Computed values

DFT (r2SCAN) gives a (10-1)-oriented surface of Y5HfN6 in C2/m (N termination above Y5HfN4) a specific surface energy of 1.2 J/m^2.
hybrid DFT (HSE06) gives S on F's site in Y(CN2)F in P21/m a (1+/1-) charge transition level above the VBM of 1.76 eV and a (1+/1-) charge transition level below the CBM of 2.80 eV.
DFT (r2SCAN) gives a (101)-oriented surface of CaAu2 in Imma (Ca termination above 2 Au) a specific surface energy of 1.0 J/m^2.
r2SCAN+rVV10 predicts that a (40-1)-oriented surface of SrSe2F10 in C2/c (half a plane of F termination above SeF, F, F, half a plane of F, Sr, 2 F, F, F, SeF, SeF, F, F, 2 F and Sr) has a displacement of surface fluorine atoms away from the middle of the slab of -0.08 Å.
r2SCAN+rVV10 predicts that a (101)-oriented surface of Ba2PdS3 in Immm (Ba termination above S) has an isotropic part of the surface stress tensor (positive for tension) of 0.7 N/m.
r2SCAN with HSE06 band edges predicts that the Ba vacancy in BaP8 in P-1 (in the growth limit that most favours this defect) (remark: further charges may be stable) has a formation energy (EF = Eg/2) of 1.85 eV.
r2SCAN+U predicts that the (100) surface of CoSO4 in Pnma (ending in O over S and 3 O, from the bulk band edges) has an ionization potential of 9.7 eV.
DFT (r2SCAN) gives a (100)-oriented surface of BaGe(AsO4)2 in C2/m (O termination above O and As) a specific surface energy of 0.8 J/m^2.
r2SCAN with HSE06 band edges gives Cu on Sn's site in stannite Cu2CdSnSe4 in I-42m (in the growth that favours it most) (remark: further charges may be stable) a formation energy at the VBM for charge state -1 of 1.56 eV and a formation energy at the VBM for charge state -2 of 2.47 eV.
DFT (r2SCAN) gives a (101)-oriented surface of UPb in I41/amd (U termination above Pb) an isotropic part of the surface stress tensor (positive for tension) of 1.1 N/m.
r2SCAN with HSE06 band edges predicts that Zr on La's site in La2SiO5 in C2/c (site 8f at 0.15 0.12 0.83, in the growth that favours it most) has a formation energy at the VBM for charge state +1 of -3.63 eV, a formation energy at the VBM for charge state 0 of 1.71 eV and a formation energy at the VBM for charge state -1 of 7.74 eV.
hybrid DFT (HSE06) gives substitutional F on the Te site in Rb2Hg2SnTe4 in C2/m (lattice site 4i, frac. coords [0.49, 0, 0.25]) a (1+/1-) charge transition level above the VBM of 0.30 eV and a (1+/1-) charge transition level below the CBM of 0.45 eV.
DFT (r2SCAN) predicts that the complex formed by substitutional Al on the B site and a B-on-N antisite defect in hexagonal BN has a (2+/1+) charge transition level above the VBM of 0.19 eV, a (1+/0) charge transition level above the VBM of 1.18 eV, a (0/1-) charge transition level above the VBM of 2.96 eV and a (1-/2-) charge transition level above the VBM of 4.20 eV.
r2SCAN with HSE06 band edges predicts that the O vacancy in Mg4ZnO5 in C2/m (lattice site 4i, frac. coords [0.4, 0, 0.1]) (remark: further charges may be stable) has a no-phonon line energy for electron trapping by the defect in charge state +2 of 2.86 eV, a Franck–Condon relaxation energy on electron trapping by the +2 charge state of 1.15 eV, an average phonon energy ⟨ħω⟩ for electron trapping at a defect of charge +2 of 61 meV, a lower bound on the Huang–Rhys factor S for electron capture in charge state +2 of 18.9, a classical ΔEb for nonradiative electron capture at charge +2 of 0.63 eV and an emission peak energy for radiative electron capture in charge state +2 of 1.70 eV.
DFT (r2SCAN) predicts that the (120) surface of Cu2O in P21/m (ending in 2 Cu over O and, on the other side, ending in O over 2 Cu) has an average surface energy of 0.71 J/m^2 and a mean tensile surface stress τ (in-plane average) of 0.6 N/m.
DFT (r2SCAN) gives the complex formed by substitutional Sn and H at an interstitial site in c-Si a metastable (1+/0) charge transition level above the VBM of 0.52 eV and a metastable (0/1-) charge transition level above the VBM of 0.37 eV.